First-principles data

Calculations on Cd$_{Ag}$ in RbAgZnSe$_{2}$ in C2/m (1 in 6) with HSE (remark: doubtful: it includes the strain energy of another functional's geometry) yield an energy of substitution of 1.1 eV.

With GGA-PBEsol, we obtain for the (001) face of dicerium trisulfide in Pnma (7.6 Å film) a surface energy σ of 1.1 J/m2.

With HSE, we obtain for the (11$\bar{2}$0) face of RhCo$_{3}$Ni$_{2}$ in P3m1 (3.8 Å film) a magnetic moment per atom of 1.5 μ_B/atom.

With LAK, we obtain for V$_{O}^{0}$ (next to 2 Ge and 1 Pd) in a sheet of Pd$_{2}$GeO$_{6}$ (27-atom cell, from the pure elements) (remark: doubtful: it includes the strain energy of another functional's geometry) a defect formation energy of 2.5 eV.

With HISS, we obtain for the (110) surface of FeCo4Ni8 in C2/m (9.5 Å film) (remark: doubtful: it includes the strain energy of another functional's geometry) a surface energy σ of 1.2 J/m2.

Calculations on the (110) face of MgYPdAg in F$\bar{4}$3m (21.6 Å film) with GGA-PBEsol yield a work function Φ of 3.4 eV.

Calculations on the (10-10) surface of Rh3Cu in R-3m (7.7 Å film) with GGA-PBEsol yield a work function Φ of 4.9 eV.

With LDA, we obtain for Fe$_{2}$Pd$_{5}$Pt in I4/mmm a K$_{u}$ of 0.605 MJ/m³, an orbital magnetic moment of the most magnetic element of 0.083 μB, an energy relative to the composition-weighted average of FePd$_{3}$ and FePt$_{3}$ in their Pm$\bar{3}$m forms of -8.114 meV atom⁻¹, a Voigt-Reuss-Hill Poisson ratio ν$_{VRH}$ of 0.330, a longitudinal wave velocity of the polycrystalline aggregate of 5.231 km s⁻¹ and a S-wave velocity of the polycrystalline material of 2.636 km s⁻¹.